TaCr4NbC6 (Pmmm) was studied in PET-OMat-S (machine-learned potential), where its maximum zone-centre vibrational frequency of the computational cell equals 654.8 cm⁻¹.

Within MACE-MPA-0 (machine-learned potential), Fe4HfMnO8 (F-43m, #216) (remark: not the ground state) is found to have a maximum zone-centre vibrational frequency of the computational cell of 684.7 cm⁻¹.

Within SevenNet-0 (machine-learned potential), Pt6Si2Ge (P-6) is found to have a maximum zone-centre vibrational frequency of the computational cell of 346.7 cm⁻¹.

NaLiO8Cl2 (Amm2, #38) was studied in SevenNet-0 (machine-learned potential), where its maximum zone-centre vibrational frequency of the computational cell equals 1068 cm⁻¹.